In$_{2}$SnTe [R3m, no. 160], (11$\bar{2}$0) surface plane
functional: r²SCAN+rVV10
surface energy σ: 0.41 J/m^2

CaGdPt$_{4}$ [F$\bar{4}$3m, no. 216], (100) surface plane
functional: r²SCAN
surface energy σ: 1.39 J/m^2

Hf2ZnAl3 [R-3m], (10-14) surface
functional: r²SCAN
surface energy σ: 2.00 J/m^2

NiAuSn$_{2}$ [P$\bar{3}$m1, no. 164], (10$\bar{1}$1) surface plane, non-spin-polarized
functional: LDA
surface energy σ: 1.27 J/m^2

ZnScAlO$_{4}$ [Cmcm, no. 63], (130) surface plane
functional: r²SCAN
surface energy σ: 1.32 J/m^2

LiAg7Mg16Ga8Te32 [I-42m], (211) surface
functional: r²SCAN
surface energy σ: 0.43 J/m^2

CaAg8Mg15Ga8Te32 [I-4], (211) surface
functional: r²SCAN
surface energy σ: 0.42 J/m^2

BaCu$_{2}$O$_{2}$ [I4$_{1}$/amd, no. 141], (103) surface plane
functional: r²SCAN+rVV10
surface energy σ: 0.89 J/m^2

Li2IrAl [F-43m], (111) surface
functional: r²SCAN
surface energy σ: 1.05 J/m^2

α-MnAs [P6$_{3}$/mmc, no. 194], (10$\bar{1}$2) surface plane
functional: r²SCAN
surface energy σ: 0.83 J/m^2

PbIBr [Pnma], (100) surface
functional: r²SCAN+rVV10
surface energy σ: 0.23 J/m^2

Ag$_{3}$InI$_{6}$ [C2, no. 5], (31$\bar{1}$) surface plane
functional: r²SCAN+rVV10
surface energy σ: 0.20 J/m^2

Ba8La15CrO32 [R-3m], (10-11) surface
functional: r²SCAN
surface energy σ: 0.77 J/m^2

ScWB3 [Cmcm], (111) surface
functional: r²SCAN
surface energy σ: 2.73 J/m^2

Sc$_{2}$Au [Pnma, no. 62], (010) surface plane
functional: PBEsol
surface energy σ: 1.51 J/m^2

ZrNbGa [I4/mmm, no. 139], (001) surface plane
functional: r²SCAN+rVV10
surface energy σ: 1.85 J/m^2

MgZn2(AsO4)2 [P21/c], (011) surface
functional: r²SCAN
surface energy σ: 0.56 J/m^2

K$_{2}$Nb$_{5}$O$_{9}$ [P4/mmm, no. 123], (100) surface plane
functional: r²SCAN
surface energy σ: 1.13 J/m^2

CsSb$_{2}$S$_{4}$ [P$\bar{1}$, no. 2], (011) surface plane
functional: r²SCAN+rVV10
surface energy σ: 0.23 J/m^2

LiScO$_{2}$ [R$\bar{3}$m, no. 166], (0001) surface plane
functional: r²SCAN
surface energy σ: 0.87 J/m^2

Lu$_{2}$Zr$_{2}$O$_{7}$ pyrochlore, (110) surface plane
functional: r²SCAN
surface energy σ: 1.32 J/m^2

LaPd$_{5}$P$_{2}$ [Immm, no. 71], (110) surface plane
functional: r²SCAN
surface energy σ: 1.11 J/m^2

V$_{3}$Mn$_{2}$Ru [P4/mmm, no. 123], (110) surface plane
functional: r²SCAN
surface energy σ: 2.40 J/m^2

CaIn$_{2}$S$_{4}$ [Imma, no. 74], (001) surface plane
functional: r²SCAN
remark: may be polar
surface energy σ: 0.66 J/m^2